Simulation summary

[GGA-PBE] rhombohedral LiMg₂Pt [R-3m, rhombohedral], Au_Li, biaxial ε∥ = +2% on (111), doping level 1/8: cell parameter a = 4.633 Å, length of lattice vector c = 11.04 Å, average distance from the dopant site to its 8 nearest neighbors = 2.797 Å, change in cell volume per atom = 0.119 %
[rev-vdW-DF2] hexagonal BN [P-6m2, hexagonal], 2D sheet, 5-layer slab: hole effective mass mh* harmonically averaged over directions = 2.117 m_0
[PBE+D3] orthorhombic Au₂Ca₃Sr₃Zn₂ [Amm2, orthorhombic]: calculated VBM–CBM gap = 0.0 eV
[PBE+D3(BJ)] trigonal Ga₃InS₃Se [P3m1, trigonal], As_Se, 1-in-4 replacement: cell parameter a = 3.726 Å, length of lattice vector c = 15.49 Å, average distance from the dopant site to its 3 nearest neighbors = 2.397 Å, change in cell volume per atom = -0.906 %
[PET-OMat-S (machine-learned potential)] Sn4HfGe3N8 [Pm]: vt (polycrystal) = 2.753 km s⁻¹, Debye temperature (elastic) = 368.5 K
[HSE06@PBE] trigonal ordered In₀.₂₅Ga₀.₇₅Te [P3m1, trigonal], neutral Teᵢ, 32 atoms per supercell: calculated largest energy gap near the Fermi level = 0.535 eV, calculated highest occupied to lowest unoccupied eigenvalue gap = 0.535 eV
[PBE+D4] low quartz (O₂Si): calculated largest energy gap near the Fermi level = 5.834 eV, calculated highest occupied to lowest unoccupied eigenvalue gap = 5.834 eV [measured: band gap = 9.0 eV (quartz, approximate)]
[MACE-MPA-0 (machine-learned potential)] cubic Ba₂O₆TiZr [Fm-3m, cubic], neutral V_O, 30-atom host supercell, chemical potentials taken from the elemental phases: E_form = 5.5 eV
[HSE06@PBE] monoclinic CdO₂Pb [P2₁/m, monoclinic]: calculated minimum direct band gap = 1.809 eV
[r²SCAN] trigonal As₂Ga₂InP(11-20) slab [P3m1, trigonal], 8.1 Å slab (remark: doubtful: it includes the strain energy of another functional's geometry): E_surf = 0.6 J/m^2
[spline MEAM (force field)] hcp Ti(11-20) slab, 4.3 Å slab: E_surf = 1.6 J/m^2 [measured: Ti (P63/mmc): mean surface energy = 1.7 J/m²]
[GGA-PBE] MoWS4 [P-6m2], Sb substituting for Mo, 1 in 4 (remark: doubtful): total spin magnetic moment of the cell = 0.000 Bohr magnetons, highest spin magnetic moment among all atomic sites = 0.000 Bohr magnetons